- CaRh₂GaSi in No. 129, (100) surface plane, 6.2 Å thick layer: HISS (remark: doubtful: it includes the strain energy of another functional's geometry) surface energy γ 1.43 J m⁻²
- PdAgZnIn in No. 216, Au(Zn) center, site fraction 1/8: vdW-DF2 (remark: doubtful: it includes the strain energy of another functional's geometry) ΔE_sub -0.10 eV
- YSc₂ZrSb₂ in No. 107, Nb(Zr) center, site fraction 1/5: r²SCAN-L electronic DOS in a window of about ±0.4 eV centered on the Fermi energy 1.020 states/eV per atom
- AgNCO in R-3, S substituting for O, 1 in 6: LDA ΔE_sub 0.87 eV
- fischesserite (Ag₃AuSe₂), P(Se) center, site fraction 1/8: PBEsol calculated energy gap between occupied and unoccupied states 0.000 eV
- UIr₂Si₂ in No. 139, V(U)× center, cell size N_atoms = 30: LDA electronic DOS in a window of about ±0.4 eV centered on the Fermi energy 1.432 states/eV per atom, electron spin polarization in an energy window around E_F 14.02 %, total spin moment per cell 3.117 μ_B, largest atomic spin magnetic moment 1.650 μ_B
- Sr₆HfO₈ in No. 225: HSE06 calculated electronic band gap 4.95 eV
- Rh₄CuZnGa₂ in No. 123, Sn(Ga) center (site 2 of 2), site fraction 1/8: HSE06 (remark: doubtful: it includes the strain energy of another functional's geometry) ΔE_sub 0.13 eV
- Hf4GeC2S in P-6m2, neutral Hf interstitial, 32-atom cell, from the pure elements: PET-OMAD-S (machine-learned potential) E_form 2.37 eV
- Ba₂CuO₃ in No. 71: PBEsol+DMFT maximum PM-phase persistent d-shell moment 0.052 μ_B, largest unscreened (instantaneous) d-shell local moment 0.689 μ_B
- Sn₂HfF₈, V(Sn)× center in a sheet, cell size N_atoms = 33: r²SCAN+D3(BJ) ionization potential (IP) 7.41 eV
- CdZn₂Te₃ in No. 156, V(Cd)× center (site 1 of 2), cell size N_atoms = 36: r²SCAN calculated largest gap near E_F 1.171 eV, calculated energy gap between occupied and unoccupied states 0.000 eV
- TlGaO₂ in No. 46: PBEsol lowest optical phonon frequency at Γ (imaginary shown as negative) 58.13 cm⁻¹
- Ca₆Sb₅P in No. 157: HSE06 calculated electronic band gap 0.00 eV
- Y₆NiI₁₀ in No. 2, Hf(Y) center (site 1 of 3), site fraction 1/12: AM05 (remark: doubtful: it includes the strain energy of another functional's geometry) ΔE_sub 1.96 eV
- molybdite (molybdenum(VI) oxide), As(Mo) center, x_As = 12.5%: r²SCAN total spin moment per cell 1 μ_B, largest atomic spin magnetic moment 0.737 μ_B
- δ-Al₃Ni₂, (112̄0) surface plane, 6.0 Å thick layer: HSE06 (remark: doubtful) electronic DOS in a window of about ±0.2 eV centered on the Fermi energy 0.372 states/eV per atom
- HfZr2TiO8 in C2/m, neutral Zr vacancy, 36-atom cell: PBEsol total spin moment per cell 2.075 μ_B, largest atomic spin magnetic moment 0.884 μ_B
- ScMnSi in No. 129, (001) surface plane, 13.3 Å thick layer: PBEsol electronic DOS in a window of about ±0.2 eV centered on the Fermi energy 0.635 states/eV per atom, electron spin polarization in an energy window around E_F -16.90 %, largest atomic spin magnetic moment 1.904 μ_B
- SrMg₅Y₄ in No. 123: HSE12s electronic DOS in a window of about ±0.4 eV centered on the Fermi energy 0.835 states/eV per atom
- BaPdGe in No. 198, (110) surface plane, 14.3 Å thick layer: PBEsol electronic DOS in a window of about ±0.2 eV centered on the Fermi energy 0.378 states/eV per atom
- TiSTe in No. 10, nanosheet, 1 layer thick: r²SCAN+D3(BJ) cleavage energy 0.42 J m⁻²
- FeB-type hafnium monosilicide in No. 62, (001) surface plane, 5.2 Å thick layer: PBEsol electron work function 4.20 eV
- CoPt2Ni2 in R3m: EAM (force field) V/N 12.7 Å³/atom